Simulation summary

The reaction Mo(CO)6 → Mo(CO)5* + CO* at a full inhibitor layer of octylphosphonic acid (bound by OctPO3H2 → PC8H18O3* + ½ H2; 5.4 per nm²), less one molecule per cell, on pristine W(110) (1.48 nm² cell) was studied in r2SCAN+rVV10 (remark: not checked against measurements; the inhibitors move aside, over an unknown barrier; the reference layer relaxed to a lower form; the top may be a constrained point on the way into the layer), where its transition-state level, with the zero of energy at the separated reactants equals 3.67 eV and its E_TS(inhibited) − E_TS(uninhibited), each at its best site equals 9.27 eV. Within HSE06-D3(BJ)//r2SCAN+rVV10 with a ωB97M-V cluster correction, the reaction MoCl5 → MoCl4(CH3)* + Cl* (in which the surface's Si-C bond parts, with what it took from the surface in brackets) on amorphous SiO2 with 4.1 Si-CH3 per nm² (1.45 nm² cell) (remark: r2SCAN+rVV10 missed its lab check on barriers; may include the release of crowding strain; one patch of a glass that a learned potential made; the slab may have a lower form) is found to have a transition-state level, with the zero of energy at the separated reactants of 1.37 eV. Within rev-vdW-DF2//r2SCAN+rVV10, the reaction Ru(tmm)(CO)3 → Ru(tmm)(CO)2* + CO (Ru(tmm)(CO)3 = tricarbonyl(trimethylenemethane)ruthenium) at a full inhibitor layer of aniline (bound by aniline + OH* → C6H6N* + H2O; 4.5 per nm²), less one molecule per cell, on amorphous Al2O3 surface bearing 7.2 OH groups per nm² (1.11 nm² cell) (remark: not checked against measurements; from a constrained structure, not a true saddle; one patch of a glass that a learned potential made; the slab has a lower form) is found to have a transition-state level, with the zero of energy at the separated reactants of 3.24 eV, an activation energy from the adsorbed state of 3.68 eV and an E_TS(inhibited) − E_TS(uninhibited), each at its best site of 2.37 eV. Within r2SCAN+rVV10, the reaction O-[C5H13O2Si]* + Hf(NEtMe)4 → O-Hf(NEtMe)3* + [C5H13O2Si]NEtMe* (Hf(NEtMe)4 = tetrakis(ethylmethylamido)hafnium) at a full inhibitor layer of trimethoxy(propyl)silane (bound by Si(nPr)(OMe)3 + H* → SiC5H13O2* + CH4O; 2.5 per nm²), less one molecule per cell, on amorphous HfO2 surface bearing 6.7 OH groups per nm² (1.19 nm² cell) (remark: not checked against measurements; an unconfirmed saddle; one patch of a glass that a learned potential made) is found to have a transition-state level, with the zero of energy at the separated reactants of 0.80 eV. Within r2SCAN+rVV10, the reaction [C4H9S]* + AlCl3 → Cl* + [C4H9S]AlCl2 at a full inhibitor layer of butanethiol (bound by BuSH → C4H9S* + ½ H2; 5.7 per nm²) on pristine Ru(0001) (1.57 nm² cell) (remark: not checked against measurements; the top may be a constrained point on the way into the layer) is found to have a transition-state level, with the zero of energy at the separated reactants of 1.37 eV. The reaction Mo(NtBu)2(NMe2)2 → Mo(NtBu)2(NMe2)* + NMe2* (Mo(NtBu)2(NMe2)2 = bis(tert-butylimido)bis(dimethylamido)molybdenum) at a full inhibitor layer of pyridine (bound by pyridine → C5H4N* + ½ H2; 4.5 per nm²) on bare TiN(100) (1.78 nm² cell) was studied in rev-vdW-DF2//r2SCAN+rVV10 (remark: not checked against measurements; a structure isn't fully relaxed; from a constrained structure, not a true saddle), where its transition-state level, with the zero of energy at the separated reactants equals 3.64 eV, its activation energy from the adsorbed state equals 4.25 eV and its E_TS(inhibited) − E_TS(uninhibited), each at its best site equals 5.82 eV. Within ωB97M-V//r2SCAN+rVV10, the reaction N-H* + Hf(OtBu)4 → N-Hf(OtBu)3* + tBuOH (Hf(OtBu)4 = tetrakis(tert-butoxo)hafnium) at a full inhibitor layer of acetylacetone (enol) (bound by Hacac + NH2* → C5H7O2* + NH3; 3.4 per nm²) on amorphous Si3N4, surface groups: 4.3 NH2/nm² + 4.3 NH/nm² (1.16 nm² cell) (remark: not checked against measurements; from a constrained structure, not a true saddle; its edge-sharing tetrahedra may be unusually reactive; one patch of a glass that a learned potential made; other bonds change too; the slab has a lower form) is found to have a transition-state level, with the zero of energy at the separated reactants of 6.71 eV and an E_TS(inhibited) − E_TS(uninhibited), each at its best site of 7.79 eV.